DFT results

When the reaction O-H* + Hf(NMe2)4 → O-Hf(NMe2)3* + HNMe2 (Hf(NMe2)4 = tetrakis(dimethylamido)hafnium) at a full inhibitor layer of pinacolborane (bound by HBpin + H* → BC6H12O2* + H2; 3.3 per nm²), less one molecule per cell, on OH-terminated amorphous HfO2 (6.7 OH nm⁻²) (1.19 nm² supercell, gas pressure 10 Pa) is calculated with transition-state theory on r2SCAN+rVV10 (remark: not checked against measurements; a surface atom is drawn up, over an unknown barrier; an unconfirmed saddle; one patch of a glass that a learned potential made; with estimated vibrations), the log10(A / s⁻¹) for the reaction from the adsorbed state at 250 °C is 9.9 and the lg(k/s⁻¹) for the reaction starting from the adsorbed state, 250 °C is -16.4.